According to WC, Sr3HfTiO7 in I4mm, no. 107 ((110) in-plane biaxial strain of +1.5%) has a theoretical E_gap of 1.79 eV. At the HSE03 level, Fe2CoGe in P4/mmm, no. 123 shows a theoretical E_gap of 0.00 eV. At the HSE06 hybrid DFT level, GeAs2Te4 in R-3m, no. 166 ((0001) in-plane biaxial strain of +0.5%) shows a theoretical E_gap of 0.44 eV. According to DFT-LDA, WTiSi2 in Pmn21, no. 31 ((010) in-plane biaxial strain of -1.2%) has a theoretical E_gap of 0.00 eV. At the r2SCAN meta-GGA level, TiNb4N5 in C2/m, no. 12 (at 3 GPa) shows a theoretical E_gap of 0.00 eV. According to r2SCAN meta-GGA, IrF4 in Fdd2, no. 43 ((100) in-plane biaxial strain of +1%) has a theoretical E_gap of 0.31 eV. According to DFT (PBEsol), IrCo5Ni4 in P3m1, no. 156 (at 5 GPa) has a theoretical E_gap of 0.00 eV. At the WC level, C13H6S12 in P-1, no. 2 shows a theoretical E_gap of 0.94 eV. According to AM05, Ca3Al2In4 in C2/m, no. 12 has a theoretical E_gap of 0.00 eV. At the B1WC level, AgInTe2 in P21, no. 4 shows a theoretical E_gap of 0.72 eV. As measured, AgInTe2 (chalcopyrite, I-42d) has a band gap of 0.96 eV. At the rev-vdW-DF2 level, V2ReS6 in Cm, no. 8 (at the lattice parameters of Ta2ReS6) shows a theoretical E_gap of 0.00 eV. According to PBEsol+SOC, TiPtTe4 in P2/m, no. 10 has a theoretical E_gap of 0.00 eV. According to SCAN, Pb2Cd2S3Se in Pmm2, no. 25 has a theoretical E_gap of 1.24 eV. At the r2SCAN meta-GGA level, TiMn2Fe5 in I4/mmm (at 5 GPa) (remark: doubtful: it relaxed to a cell whose proportions differ from the given one's by over 8%) shows a theoretical E_gap of 0.00 eV. At the HSE06+D3(BJ) level, C5H5N3O in P-1, no. 2 (at 8 GPa) shows a theoretical E_gap of 3.08 eV. According to r2SCAN+SOC, VPt3 in P63/mmc, no. 194 has a theoretical E_gap of 0.00 eV. At the r2SCAN meta-GGA level, Pb3Ti2SnO9 in Cm, no. 8 (-3% [001] uniaxial strain) shows a theoretical E_gap of 2.66 eV. According to SCAN0, InAlS2 in C2/c, no. 15 (at the lattice parameters of InAlSe2) has a theoretical E_gap of 2.16 eV. According to PBE0, ScYAl2O6 in P-3m1 has a theoretical E_gap of 6.41 eV. According to DFT (PBEsol), Rb2InGaAs2O in Cm, no. 8 (at 2 GPa) has a theoretical E_gap of 1.07 eV. According to rSCAN, CsAlSe2 in C2/c, no. 15 has a theoretical E_gap of 3.34 eV. According to MN12-SX, Sr2Y2O4IBr in P4mm, no. 99 has a theoretical E_gap of 3.48 eV. At the HSE06 hybrid DFT level, Cs2UO4 in Cmmm, no. 65 (+2% [100] uniaxial strain) shows a theoretical E_gap of 3.92 eV. According to WC, CaF2 in Fm-3m (+1% uniaxial strain along [111], other dimensions held) has a theoretical E_gap of 7.13 eV. Experiment gives unstrained CaF2 (Fm-3m) a band gap of 12.1 eV (bulk). At the PBEsol+SOC level, SrRu2Ga2 in I4/mmm, no. 139 shows a theoretical E_gap of 0.00 eV. According to r2SCAN meta-GGA, YPtSiGe in Cmcm, no. 63 has a theoretical E_gap of 0.00 eV. At the r2SCAN+SOC level, RuWPtAl in F-43m, no. 216 shows a theoretical E_gap of 0.00 eV. According to vdW-DF-C09, RbKTe5 in Cm, no. 8 has a theoretical E_gap of 0.00 eV. At the HSE06 hybrid DFT level, MgHfZrAg in P4mm, no. 99 shows a theoretical E_gap of 0.00 eV. According to mTASK, Lu2MoO6 in I-42m, no. 121 has a theoretical E_gap of 4.54 eV. At the WC level, Sr2AuCuP2 in P-6m2, no. 187 (at the lattice parameters of Sr2NiCuP2) shows a theoretical E_gap of 0.00 eV. At the DFT (PBEsol) level, Tl2PbBr4 in C2/m, no. 12 (-3.6% [100] uniaxial strain) shows a theoretical E_gap of 1.70 eV.